Li4GaBSb2 [R-3m], 2 + 2 superlattice / PET-OMat-S (machine-learned potential) / formation energy from the elements 0.01 eV per atom